According to hybrid DFT (HSE06), a Pt atom occupying a Rh lattice site in orthorhombic CuRhSiS₄ [No. 74] (1-in-4 replacement) (remark: doubtful: it includes the strain energy of another functional's geometry) has a substitutional energy of 1.94 eV.

According to MACE-MPA-0 (machine-learned potential), an In atom occupying a Zn lattice site (site 2 of 2) in triclinic CdHgZn₂Se₄ [No. 1] (1-in-8 replacement) has a substitutional energy of 0.51 eV.